Calculated properties

Zn2SnO4 (P4122) with W on 12.5% of the Sn sites (1.5×10²¹ cm⁻³), periodic array of neutral dopants, at the undoped r2SCAN lattice, no spin-orbit coupling
functional: HSE06 on r²SCAN geometries
remark: not checked against measurements
calculated ⟨E⟩ − E<sub>v</sub> of the majority-spin impurity band in the bandgap: 2.98 eV
calculated in-gap impurity band minimum above the VBM (majority spin): 2.86 eV
calculated E<sub>top</sub> − E<sub>VBM</sub> of the majority-spin in-gap impurity band: 3.10 eV
electron filling of the in-gap majority-spin dopant band: 100 %
projection of the spin-up (majority) in-gap impurity band onto the W atom: 74 %
total projected weight on W's neighbors of the in-gap impurity states in the majority spin channel: 15 %

low-density a-InGaZnO<sub>4</sub> model with ρ = 5.24 g·cm⁻³, O atom (bonded to 2 In and 1 Zn; 3.68 Å from the defect) at an O vacancy with one H 2.1 Å away (charge -1; as H on metal; the missing O was bonded to 2 Ga and 1 Zn; the metals nearest to the vacant site are Ga at 1.4 Å, Ga at 1.4 Å, Zn at 1.9 Å, Ga at 3.8 Å and In at 3.8 Å)
functional: LAK on r²SCAN geometries
remark: such values missed their lab check; a learned potential made the glass; metals trap two of the electrons, and in HSE06 such forms are almost never as stable as charge +1
¹⁷O quadrupole coupling C_Q (eQV_zz/h): 4.25 MHz

aqueous reaction between the OH⁻ anion and Si(SiH<sub>3</sub>)<sub>3</sub>-H (a cluster analogue of silicon) that breaks the Si–H bond, 2 extra explicit H2O, [etchant] = 1 M, associative pathway
functional: ωB97M-V/SMD//B3LYP-D4
remark: this method missed its lab check
ΔE<sub>elec</sub> of the reactant complex vs. separated reactants: -19.8 kJ mol⁻¹
electronic energy of the first transition state (Si-O bond formation) relative to the separated reactants: -20.5 kJ mol⁻¹
relative electronic energy of the first intermediate (adduct, separated reactants = 0): -35.1 kJ mol⁻¹
relative electronic energy of TS2 (Si-H scission, separated reactants as zero): 13.4 kJ mol⁻¹
electronic energy of the bond-cleaved second intermediate (new substituent at the center) measured from the reactants at infinite separation: 10.9 kJ mol⁻¹
ΔE(TS3, H transfer) relative to isolated reactants: 15.4 kJ mol⁻¹

Si<sub>2</sub>Ti (space group #70), vacancy-mediated bismuth diffusion, replacing silicon, with a silicon-site vacancy as its partner, axes labelled in order of increasing length a, b, c
functional: optB86b-vdW on r²SCAN geometries
remark: the same calculation in r2SCAN missed its lab check
diffusion activation energy at constant vacancy concentration: 0.41 eV

third transition state in the aqueous cleavage of the Si-N bond of Si(NHSiH3)(NH2)2-NHSiH3 (a cluster model of silicon nitride) by OH⁻ with N(CH3)4⁺, 3 further explicit waters, etchant at 1 mol/L, its parts already together, associative path; at this point: Si-N breaks
functional: B3LYP-D4/C-PCM
Si(central)–N(leaving) bond length: 2.420 Å
unsigned wavenumber of the imaginary mode: 90 cm-1

individual Co ad-atom on Co(0001) whose topmost layer has one in four atoms replaced by Ga
functional: RPBE
remark: the added element's arrangement is assumed
closest Co separation at the energetically most favourable adsorption site: 2.28 Å
adsorption height at the most stable site, measured from the clean surface's topmost atom: 1.33 Å
Bader charge at the preferred adsorption site: 0.06 e
adatom local spin magnetic moment, magnitude, by Hirshfeld analysis at the energetically most favourable site: 2.15 μ_B

LiF (space group Fm-3m), cleavage on the (111) plane, cut between atomic planes 1.15 Å apart, with Li outermost on one side and F on the other
functional: r2SCAN
rigid-body separation energy E<sub>sep</sub> at a crack opening of 1.1 Å: 3.719 J m⁻²
rigid-body separation energy E<sub>sep</sub> at a crack opening of 1.4 Å: 5.115 J m⁻²
rigid-body separation energy E<sub>sep</sub> at a crack opening of 1.9 Å: 7.152 J m⁻²
rigid-body separation energy E<sub>sep</sub> at a crack opening of 2.6 Å: 8.492 J m⁻²
rigid-body separation energy E<sub>sep</sub> at a crack opening of 3.6 Å: 9.156 J m⁻²

SrF2(111), reaction Sr* + 2 F* + 2 pyridine(g) → Sr vacancy + SrF2(py)2(g) (py = pyridine) at a top Sr atom (originally bonded to 7 F), 1.29 nm² cell
functional: HSE06-D3(BJ)//r²SCAN+rVV10
remark: not checked against measurements
overall reaction energy per atom removed: 4.82 eV